The reaction Ni* + NMe3(g) → Ni(NMe3)* at the added Ni atom (originally bonded to 4 Cl) on NiCl2(10-14) slab with one more NiCl2 unit (1.44 nm^2 surface supercell) was studied in ωB97M-V//r2SCAN+rVV10 (remark: not checked against measurements), where its reaction energy for uptake of the ligand equals -2.07 eV.